Simulation summary

| formula | space group | case | functional | remark | result |
|---|---|---|---|---|---|
| ordered InSe₀.₇₅S₀.₂₅ | Pm, no. 6 | - | PBE0 | - | theoretical band gap 1.57 eV |
| NiSi2 | R-3m | Sb substituting for Si, under -2% of biaxial strain in the (111) plane, 25% Sb | DFT (LDA) | - | density of states within about 0.4 eV of the Fermi level 0.343 states/eV per atom |
| Cu₄Al | R-3m, no. 166 | - | DFT (PBEsol) | - | density of states within about 0.2 eV of the Fermi level 0.300 states/eV per atom |
| Li2CoTiO4 | C2/m | (010) surface, 7.4 Å film | hybrid DFT (HSE06) | - | net moment 0.38 μB per atom |
| CoSbS | P2₁3, no. 198 | neutral sulfur-on-antimony antisite defect (SSb), 24-site supercell, all Δμ = 0 relative to the elemental phases | DFT (PBEsol) | - | defect formation energy 0.42 eV |
| Sn₃SeS₂O₃ | - | free-standing 2D crystal | DFT (PBEsol) | - | energy of mixing from Sn3Se4S2 and Sn3S2O4 as such sheets 44.48 meV/atom |
| GaAlO₃(11-20) surface | R3c, no. 161 | 7.4-Å-thick slab | DFT (PBE) | - | surface energy 1.51 J/m² |
| LiOH | P4/nmm | sheet, 1 layer | PBE+D3(BJ) | - | electron affinity 1.17 eV |
| cubic Mg₂Ge | - | zinc replacing magnesium (ZnMg), 1-in-16 replacement | PET-OMat-S+D3(BJ) (machine-learned potential) | - | substitution energy 0.66 eV |
| Ca2Ni6P5 | I4/mmm | - | revTPSS | doubtful: it includes the strain energy of another functional's geometry | energy of formation -0.76 eV per atom |
| FePd₂Ni₄(100) surface | C2/m, no. 12 | 12.7-Å-thick slab | DFT (PBEsol) | - | work function 4.79 eV |
| Bi₂S₃ | R-3m, no. 166 | free-standing 2D crystal, 2-layer slab | HSE06@PBE | - | electron affinity 5.13 eV |
| LuN | Fm-3m | (001) surface, 11.8 Å film | DFT (PBE) | - | mean distance to the nearest neighbour 2.301 Å; distance between the film's outermost nuclei 9.336 Å; shortest distance between two atoms 2.281 Å |
| SnGe₂SeTe₂ | P3m1, no. 156 | neutral tellurium self-interstitial (Teᵢ), 24-site supercell, all Δμ = 0 relative to the elemental phases | AM05 | - | defect formation energy 2.47 eV |
| CsRbSiAs₂ | Ima2, no. 46 | selenium replacing arsenic (SeAs) (8-fold site), 1-in-12 replacement | DFT (PBEsol) | - | theoretical widest gap near the Fermi level 0.918 eV; theoretical gap between filled and empty levels 0.000 eV |
| LiAuSn₂(10-10) surface | P-3m1, no. 164 | 3.8-Å-thick slab | DFT (r2SCAN) | - | work function 4.31 eV |